Calculated properties

rev-vdW-DF2 predicts that a 2D sheet of BrCrS [Pmmn, #59] (1 layer thick) has an E_vac − E_CBM of 5.50 eV. When SiO2 (amorphous) is measured, the electron affinity is 0.9 eV (300 K, approximate). HSE06@PBE gives the (001) surface of α-cristobalite SiO2 [P41212] (7.0 Å film) an E_vac − E_CBM of 3.97 eV. HSE06 hybrid DFT gives α-H2Mg (100) [P42/mnm, #136] (film 11.2 angstroms in thickness) an E_vac − E_CBM of 2.44 eV. rev-vdW-DF2 predicts that a sheet of Hf3S4Se2 [C2/m] (1 layer) has an E_vac − E_CBM of 5.26 eV. DFT (PBEsol) predicts that wurtzite AlP (11-20) (film 9.7 angstroms in thickness) has an E_vac − E_CBM of 4.02 eV. PBE+D3(BJ) gives a 2D sheet of SbSe3Sr [R-3, #148] (1 layer thick) an E_vac − E_CBM of 4.64 eV. HSE06@PBE gives a 2D sheet of SSeW (remark: doubtful) an E_vac − E_CBM of 3.63 eV. PBE0@PBE gives vacancy-ordered double perovskite Br6Cs2Pt (110) (film 3.8 angstroms in thickness) an E_vac − E_CBM of 3.83 eV. PBE+rVV10L predicts that AlAsInP (11-20) [R3m, #160] (film 6.1 angstroms in thickness) has an E_vac − E_CBM of 4.85 eV. r2SCAN+rVV10 predicts that a 2D sheet of Mo2S3Se [Cm, #8] (2-layer stack) (remark: doubtful) has an E_vac − E_CBM of 4.72 eV. DFT-LDA predicts that a 2D sheet of Hf2Se6Zr [P-31m, #162] (1 layer thick) has an E_vac − E_CBM of 5.34 eV. DFT (PBE) predicts that layered α-AlLiO2 (11-20) (film 8.5 angstroms in thickness) has an E_vac − E_CBM of 2.32 eV. r2SCAN+rVV10 predicts that a sheet of HfZrN2Cl2 [R3m] (3 layers) (remark: doubtful) has an E_vac − E_CBM of 4.61 eV. HSE06 hybrid DFT gives a 2D sheet of AsMn2PS6 (remark: doubtful) an E_vac − E_CBM of 4.37 eV. PW91 gives As2GaIn2P (100) [Imm2, #44] (film 6.3 angstroms in thickness) an E_vac − E_CBM of 4.51 eV. PBE+D3 gives the (11-20) surface of GaAlN2 [P3m1] (4.7 Å film) an E_vac − E_CBM of 3.83 eV. DFT (PBEsol) gives MgO2Zn (100) [Pmn21, #31] (film 6.5 angstroms in thickness) an E_vac − E_CBM of 3.57 eV. optB88-vdW gives the (11-20) surface of In2GaAlN4 [P3m1] (8.4 Å film) an E_vac − E_CBM of 4.86 eV. RPBE predicts that the (001) surface of GeSiO4 [C2] (12.7 Å film) has an E_vac − E_CBM of 4.38 eV. DFT (PBE) gives the (001) surface of Co2SbAsS2 [P21] (5.7 Å film) an E_vac − E_CBM of 4.43 eV. HSE06 hybrid DFT predicts that the (11-20) surface of HfTiCo2Sb2 [R3m] (8.4 Å film) has an E_vac − E_CBM of 3.74 eV. HSE06@PBE gives a 2D sheet of SSeSn [Cm, #8] (1 layer thick) (remark: doubtful) an E_vac − E_CBM of 5.06 eV. r2SCAN meta-GGA gives monoclinic Cu2GeS3 (010) (film 5.6 angstroms in thickness) an E_vac − E_CBM of 5.26 eV. HSEsol gives Al2S3 (10-11) [R-3c, #167] (film 7.5 angstroms in thickness) an E_vac − E_CBM of 3.93 eV.